O monovacancy near the interface of SnO(001) capped with amorphous Al₂O₃, 2.8 Å into the SnO from interface 2, at a site bonded to 4 Sn; TASK (remark: one site in one model; shallow levels aren't counted); defect charge q stable over the whole SnO bandgap 0.00 e
the reaction Mo(OH)Cl4* → MoCl4* + OH* on Mo/Si-terminated tetragonal MoSi2(110); rev-vdW-DF2 (remark: this method puts whole depositions too far uphill); reaction energy E_rxn, non-interacting separate adsorbates -0.35 eV
α-cristobalite SiO₂(101) with a single-silanol density of 4.9 nm⁻², reaction O-H* + Pd(acac)2 → O-Pd(acac)* + Hacac (first ligand exchange), 1.63 nm² cell; r2SCAN+rVV10 (remark: not checked against measurements); pre-reaction adsorption energy (negative = energetically favorable) -1.52 eV; ΔE_rxn (separated reactants → separated products) 1.12 eV; ΔE_rxn (separated reactants → separated products, best site found) 0.29 eV; relative energy of the adsorbed product state before desorption (separated reactants = 0) -0.83 eV; ΔE_des (gaseous product) 1.95 eV
HfO2 [Pca21], Al on Hf's site next to F on O's site, charge -1, spin 1/2, on the O site with 3 Hf at a mean 2.10 Å, about C1 symmetry, nucleus: F with 1 Al at 1.94 Å and 2 Hf at 2.40 to 2.47 Å, part of the defect, 2.47 Å from the atom with the most spin; PBEsol on HSE06 geometries (remark: this charge is never the stable one; the electron may be partly the host's own); local spin population from Voronoi analysis 0.059 electrons
clean (010)-oriented β-Ga₂O₃ slab, reaction GaCl3(CH3CN)* + CH3CN(g) → GaCl3(CH3CN)2* at a top Ga atom (originally bonded to 3 O), 1.37 nm² cell; RPBE//r2SCAN+rVV10 (remark: not checked against measurements; a state may be metastable; the surface is metastable, as it has a lower form); ΔE_uptake of the ligand 0.39 eV
Si(100)-(2×1), with one Br on each dimer atom, etch step (*Si)2SiBr2 + HBr(g) → (*Si)SiBr3 + *SiH (HBr breaking the Si-Si back bond; once the site has reacted with 1 Br2), 1.18 nm² cell; rev-vdW-DF2//r2SCAN+rVV10 (remark: not checked against measurements; includes the strain of a crowded layer; one ligand starts as a bridge to another atom; other bonds change too); reaction energy referenced to the separated reactants 0.38 eV; best-site reaction energy, ΔE_r, with the separated reactants as the zero of energy -0.27 eV
aqueous oxidation of the Si-H bond of Si-H on the dimer of a nine-atom cage cut from Si(100) and capped with H (a cluster model of silicon) by H2O2 with NH3, 3 further explicit waters, etchant at 1 mol/L, its parts already together, multistep oxidation; LC-ωPBE-D3(BJ)/SMD//B3LYP-D4 (remark: this method missed its lab check); Gibbs energy of activation at 25 °C taken as the largest increase from the reactants or any preceding minimum 141.2 kJ mol⁻¹; base-10 logarithm of the per-bond Eyring rate in s⁻¹ at 25 °C and a pre-associated etchant concentration of 1 mol L⁻¹ -11.9
VC [Fm-3m, no. 225], decohesion between adjacent (110) planes, cut between atomic planes 1.47 Å apart, with V and C outermost on both sides; r2SCAN+rVV10 on r2SCAN geometries (remark: not checked against measurements; r2SCAN probably overstates the clean faces' magnetism; the slab has begun to turn into another phase); work of cleavage into two relaxed (1×1) surfaces 7.15 J/m2; ideal work of separation W_sep to create two unrelaxed surfaces 8.15 J/m2